First-principles data

Compound, Symmetry, System, Functional, Remark, Result
TiNb5Co8Ag2, P2/m, -, PET-OMat-S (machine-learned potential), -, volume 14.1 Å³/atom
BaTiF₆(112̄0) surface, R3̄m, 14.8 Å thin film, vdW-DF-cx, doubtful: it includes the strain energy of another functional's geometry, surface energy 0.37 J/m2
Heusler FeCo2Ge, Fm-3m, "Mo substituting for Fe, 1 in 8", r2SCAN, -, lattice constant a 5.727 Å; mean distance from the doped site to its 8 nearest neighbours 2.535 Å; change in volume per atom 1.291 %
ScZrRuIr, F4̄3m, -, optB88-vdW, -, density of states within about 0.2 eV of the Fermi level 0.292 states/eV per atom; shear modulus (Hill average) 77.33 GPa; Young's modulus (Hill average) 202.9 GPa; elastic constant C11 289.3 GPa; elastic constant C12 125.5 GPa; elastic constant C44 74.44 GPa
TaFeP, Pnma, -, rSCAN, -, density of states within about 0.4 eV of the Fermi level 0.369 states/eV per atom
ordered TiTa₀.₅Nb₀.₅C₂(1 1 0) surface, P4mm, 8.8 Å thin film, GAM, -, density of states within about 0.2 eV of the Fermi level 0.218 states/eV per atom
K₂TeBr₄I₂, C2/m, "neutral K vacancy, 36-atom supercell, referenced to the pure elements", r2SCAN+rVV10, -, formation energy 4.61 eV
C15 TiCo₂, Fd3̄m, "Na replacing Ti, 1/8 substitution", LDA, -, density of states within about 0.4 eV of the Fermi level 1.378 states/eV per atom